Calculated properties

formula	space group	case	functional	result
BaIn2	Imma	-	HLE17	N(E) within ~0.4 eV of E_F 0.330 states/eV per atom
orthorhombic CsUAuTe3	Cmcm	-	GGA-PBEsol	N(E) within ~0.4 eV of E_F 1.059 states/eV per atom; electron spin polarization in an energy window around E_F 98.96 %; largest local spin magnetic moment μ_spin 2.037 μB
trigonal Ge3Si2C	P3m1	under 6 GPa	GFN1-xTB (tight binding)	N(E) within ~0.4 eV of E_F 0.194 states/eV per atom
triclinic Hf2CoNiSi2Ge2	P1	P1-type order, 38% pairs of dissimilar atoms	HSE	N(E) within ~0.4 eV of E_F 0.276 states/eV per atom
orthorhombic IrCo6Ni5	Cmmm	uniaxial strain ∥ [001]: +4.5%, transverse dimensions constant	GGA-PBEsol	N(E) within ~0.4 eV of E_F 1.232 states/eV per atom; electron spin polarization in an energy window around E_F -53.39 %; largest local spin magnetic moment μ_spin 1.756 μB; total energy per atom referenced to zero strain 21.80 meV/atom; uniaxial stress (+ tensile, − compressive) 13.95 GPa
orthorhombic Mn3Co2Ni7	Pmmm	under 12 GPa	GGA-PBEsol	N(E) within ~0.4 eV of E_F 1.248 states/eV per atom; electron spin polarization in an energy window around E_F 26.98 %; largest local spin magnetic moment μ_spin 2.624 μB
tetragonal Fe9Co2Mn	P4/mmm	-	PBEsol+SOC	N(E) within ~0.4 eV of E_F 0.983 states/eV per atom; largest local spin magnetic moment μ_spin 2.575 μB; highest atom-resolved orbital moment m_L in absolute value 0.075 μB
orthorhombic CoNiSi4	Pmmn	(100) plane strained biaxially by +3%	GGA-PBEsol	N(E) within ~0.4 eV of E_F 0.219 states/eV per atom; mean biaxial stress (tension positive) 8.603 GPa
orthorhombic W2IrRh3Al2	Cmcm	-	OFR2	N(E) within ~0.4 eV of E_F 0.350 states/eV per atom
tetragonal YRu4Si6	I-42m	-1.5% [110] uniaxial strain	AM05	N(E) within ~0.4 eV of E_F 0.366 states/eV per atom
monoclinic PtIrNiSi3	Pm	-	r²SCAN	N(E) within ~0.4 eV of E_F 0.192 states/eV per atom
orthorhombic Sn3Pb3C4Ge2	Pmm2	-	r²SCAN	N(E) within ~0.4 eV of E_F 0.138 states/eV per atom
MgNiZn10	Imm2	on the lattice of NiPdZn10	GGA-PBEsol	N(E) within ~0.4 eV of E_F 0.210 states/eV per atom
trigonal SnPt4S7Se3	P3m1	under 3 GPa	OFR2	N(E) within ~0.4 eV of E_F 0.130 states/eV per atom
Mn5B6	Cmmm	no spin	PBEsol+SOC	N(E) within ~0.4 eV of E_F 1.066 states/eV per atom
orthorhombic Al8SiCN4S2	Amm2	uniaxial strain ∥ [100]: -4.5%, transverse dimensions constant	HSE	N(E) within ~0.4 eV of E_F 0.061 states/eV per atom
trigonal Hf2SnV2Te10	P-3m1	-	rVV10	N(E) within ~0.4 eV of E_F 0.651 states/eV per atom; electron spin polarization in an energy window around E_F 45.32 %; isotropic shear modulus μ (Hill approximation) 11.67 GPa; Young's modulus (Voigt–Reuss–Hill average) 31.08 GPa; elastic constant C11 56.44 GPa; elastic constant C12 30.58 GPa
cubic HfB12	Fm-3m	-	rSCAN	N(E) within ~0.4 eV of E_F 0.093 states/eV per atom
orthorhombic Nb3Ru5Ni4	Pmmm	-	r²SCAN	N(E) within ~0.4 eV of E_F 0.776 states/eV per atom; isotropic shear modulus μ (Hill approximation) 125.9 GPa; Young's modulus (Voigt–Reuss–Hill average) 325.4 GPa; Voigt-Reuss-Hill Poisson ratio ν_VRH 0.292; aggregate compressional wave velocity V_P 6.392 km/s; polycrystalline transverse sound velocity 3.464 km/s
VSn2TaTe7Se	Pm	at 2 GPa	vdW-DF2	N(E) within ~0.4 eV of E_F 0.665 states/eV per atom
orthorhombic Ag3Ge	Pmmn	-	BEEF-vdW	N(E) within ~0.4 eV of E_F 0.272 states/eV per atom
AgAuIn2Te8	P-1	-	GGA-PBEsol	N(E) within ~0.4 eV of E_F 0.510 states/eV per atom
orthorhombic Fe3Pd2Ni	Imma	(001) plane strained biaxially by +1.6%	GGA-PBEsol	N(E) within ~0.4 eV of E_F 0.734 states/eV per atom; electron spin polarization in an energy window around E_F -50.98 %; largest local spin magnetic moment μ_spin 2.903 μB; total energy per atom referenced to zero strain 4.277 meV/atom; mean biaxial stress (tension positive) 3.317 GPa
Ti2CrIr2CuGa2	P-4m2	P-4m2 order with 100% unlike pairs	GGA-PBEsol	N(E) within ~0.4 eV of E_F 0.499 states/eV per atom; electron spin polarization in an energy window around E_F -34.22 %; largest local spin magnetic moment μ_spin 1.328 μB
trigonal Nb2Re2S5Te3	P3m1	+2% biaxial strain in (0001), no Poisson relaxation	r²SCAN+D3(BJ)	N(E) within ~0.4 eV of E_F 0.729 states/eV per atom; total energy per atom referenced to zero strain 6.997 meV/atom; mean biaxial stress (tension positive) 2.529 GPa
orthorhombic Ag13In3	Amm2	-1% [100] uniaxial strain	r²SCAN+SOC	N(E) within ~0.4 eV of E_F 0.286 states/eV per atom
tetragonal Cr5B3	I4/mcm	-	r²SCAN-L	N(E) within ~0.4 eV of E_F 0.826 states/eV per atom
monoclinic TaWRh4Ni2	C2	-	GAM	N(E) within ~0.4 eV of E_F 0.673 states/eV per atom
Ti2Cr2CN3	Cmm2	+1% uniaxial strain along [001]	GGA-PBEsol	N(E) within ~0.4 eV of E_F 0.541 states/eV per atom; largest local spin magnetic moment μ_spin 1.976 μB; total energy per atom referenced to zero strain 1.361 meV/atom; uniaxial stress (+ tensile, − compressive) 5.081 GPa
orthorhombic FePdB2	Imma	spin-restricted	DFT-LDA	N(E) within ~0.4 eV of E_F 0.679 states/eV per atom
Sn3Ge7Si2	Cm	-1% biaxial strain in the (010) plane	DFT-LDA	N(E) within ~0.4 eV of E_F 0.121 states/eV per atom
rhombohedral Au9In3Bi2Sb	R3	-	GGA-PBEsol	N(E) within ~0.4 eV of E_F 0.348 states/eV per atom